Calculated properties

Crystal  Space group  Method  Result
Ag4CuF6  P4/mnc  r2SCAN+U  minimum Cu–F interatomic distance 1.87 angstrom; minimum Ag–F interatomic distance 2.45 angstrom
Y5TeSe4  C2/m  r2SCAN+rVV10  minimum Y–Se interatomic distance 2.83 angstrom; minimum Y–Te interatomic distance 3.05 angstrom
La2PtGe2  C2/m  r²SCAN  smallest germanium–germanium separation d_min 2.51 angstrom; minimum Pt–Ge interatomic distance 2.55 angstrom; minimum La–Pt interatomic distance 3.05 angstrom; minimum La–Ge interatomic distance 3.12 angstrom
monoclinic C14H8N2  C2/c  r2SCAN+rVV10  minimum C–H interatomic distance 1.08 angstrom; minimum C–N interatomic distance 1.16 angstrom; smallest carbon–carbon separation d_min 1.38 angstrom
triclinic C26H32Cl4N4O2Pt  P-1  r2SCAN+rVV10  minimum H–C interatomic distance 1.08 angstrom; minimum N–C interatomic distance 1.30 angstrom; minimum C–O interatomic distance 1.32 angstrom; smallest carbon–carbon separation d_min 1.39 angstrom; minimum N–Pt interatomic distance 2.07 angstrom; minimum Pt–Cl interatomic distance 2.33 angstrom
Fe5Al  Cmmm  r²SCAN  smallest iron–iron separation d_min 2.46 angstrom; minimum Fe–Al interatomic distance 2.50 angstrom
rhombohedral BiCrF6  R-3  r2SCAN+U  minimum Cr–F interatomic distance 1.91 angstrom; minimum Bi–F interatomic distance 2.27 angstrom
tetragonal CaLa4Ag5  P4/mmm  r²SCAN  minimum Ca–Ag interatomic distance 3.25 angstrom; minimum La–Ag interatomic distance 3.28 angstrom
hexagonal Hf3AuC2  P63/mmc  r²SCAN  minimum Hf–C interatomic distance 2.25 angstrom; minimum Hf–Au interatomic distance 2.93 angstrom
monoclinic (I2)(AsF6)  C2/m  r2SCAN+rVV10  minimum As–F interatomic distance 1.72 angstrom; smallest iodine–iodine separation d_min 2.60 angstrom
orthorhombic NiPtZn  Amm2  r²SCAN  minimum Ni–Pt interatomic distance 2.56 angstrom; minimum Pt–Zn interatomic distance 2.56 angstrom; minimum Ni–Zn interatomic distance 2.60 angstrom
tetragonal LaAlSi  I-4m2  r²SCAN  smallest silicon–silicon separation d_min 2.37 angstrom; minimum Al–Si interatomic distance 2.49 angstrom; minimum La–Al interatomic distance 3.24 angstrom; minimum La–Si interatomic distance 3.29 angstrom
cubic Rb2RuBr6  Fm-3m  r2SCAN+rVV10  minimum Ru–Br interatomic distance 2.49 angstrom; minimum Rb–Br interatomic distance 3.65 angstrom
orthorhombic NiSbO(PO4)2  Pnma  r2SCAN+U  minimum P–O interatomic distance 1.52 angstrom; minimum Ni–O interatomic distance 1.85 angstrom; minimum Sb–O interatomic distance 1.92 angstrom
tetragonal Li2UPd5  I4/mmm  r²SCAN  minimum Li–Pd interatomic distance 2.59 angstrom; smallest palladium–palladium separation d_min 2.87 angstrom; minimum U–Pd interatomic distance 2.87 angstrom
CuZnAs  F-43m  r²SCAN  minimum Cu–As interatomic distance 2.49 angstrom; minimum Cu–Zn interatomic distance 2.49 angstrom
tetragonal Ti4NbPt5  P4/mmm  r²SCAN  minimum Ti–Pt interatomic distance 2.77 angstrom; smallest niobium–niobium separation d_min 2.81 angstrom
monoclinic Ba2SnAsP  P21/m  r2SCAN+rVV10  minimum Sn–As interatomic distance 2.65 angstrom; minimum Sn–P interatomic distance 2.69 angstrom; minimum Ba–P interatomic distance 3.23 angstrom; minimum Ba–As interatomic distance 3.27 angstrom
tetragonal V5Cr4Ru  P4/mmm  r²SCAN  minimum V–Cr interatomic distance 2.52 angstrom; minimum V–Ru interatomic distance 2.59 angstrom
rhombohedral LaSbO3  R3m  r²SCAN  minimum Sb–O interatomic distance 1.97 angstrom; minimum La–O interatomic distance 2.34 angstrom
C15H14Br2N2O3  P-1  r2SCAN+rVV10  minimum C–Br interatomic distance 1.90 angstrom
rhombohedral HgCd2O3  R-3m  r²SCAN  minimum Hg–O interatomic distance 1.98 angstrom; minimum Cd–O interatomic distance 2.30 angstrom
C17H11N3O3  P21  r2SCAN+rVV10  minimum H–O interatomic distance 1.00 angstrom; minimum C–H interatomic distance 1.08 angstrom; minimum C–O interatomic distance 1.21 angstrom; smallest nitrogen–nitrogen separation d_min 1.26 angstrom; minimum C–N interatomic distance 1.32 angstrom; smallest carbon–carbon separation d_min 1.37 angstrom
orthorhombic CaScPu2O8  Pmmn  r²SCAN  minimum Pu–O interatomic distance 1.91 angstrom; minimum Sc–O interatomic distance 2.00 angstrom; minimum Ca–O interatomic distance 2.26 angstrom
tetragonal Ca5Au2In  I4/mcm  r²SCAN  smallest gold–gold separation d_min 2.91 angstrom; minimum Ca–Au interatomic distance 3.08 angstrom; minimum Ca–In interatomic distance 3.39 angstrom
tetragonal PtSe  P42/m  r²SCAN  minimum Pt–Se interatomic distance 2.43 angstrom
RhIrPt6  P4/mmm  r²SCAN  minimum Ir–Pt interatomic distance 2.76 angstrom; smallest platinum–platinum separation d_min 2.76 angstrom; minimum Rh–Pt interatomic distance 2.76 angstrom
orthorhombic La5Pt6In11  Cmmm  r²SCAN  minimum Pt–In interatomic distance 2.70 angstrom; minimum La–Pt interatomic distance 2.96 angstrom; minimum La–In interatomic distance 3.32 angstrom
rhombohedral AcMg3P3  R-3  r2SCAN+rVV10  minimum Mg–P interatomic distance 2.56 angstrom; minimum Ac–P interatomic distance 3.09 angstrom
tetragonal CaPd2SiAs  I4mm  r²SCAN  minimum Si–As interatomic distance 2.36 angstrom; minimum Pd–Si interatomic distance 2.42 angstrom; minimum Ca–As interatomic distance 3.16 angstrom
C18H14N2O4  P-1  r2SCAN+rVV10  minimum H–O interatomic distance 1.06 angstrom; minimum C–H interatomic distance 1.08 angstrom; minimum C–O interatomic distance 1.23 angstrom; minimum C–N interatomic distance 1.33 angstrom; smallest carbon–carbon separation d_min 1.38 angstrom
orthorhombic ordered HfSe1.5S0.5  Pmn21  r2SCAN+rVV10  minimum Hf–S interatomic distance 2.54 angstrom; minimum Hf–Se interatomic distance 2.66 angstrom